First-principles data

Compound  Case  Functional  Remark  Vacancy-mediated migration barrier of substitutional Ti on Ru sites along [2-1-10], as an Ti–vacancy pair [eV]  Vacancy-mediated migration barrier of substitutional Ti on Ru sites along [01-10], as an Ti–vacancy pair [eV]  Migration energy of the Ti interstitial or interstitialcy along [2-1-10] [eV]  Migration energy of the Ti interstitial or interstitialcy along [01-10] [eV]
Ti diffusion along the coincidence interface of Ru(0001) with Si-terminated 3C-SiC(111)  matched at 4:3 surface cells, rotated by 30°, SiC strained by 1.4% and 1.4%  DFT (r2SCAN)  this method missed its lab check; an idealized interface  2.54  2.54  1.78  1.78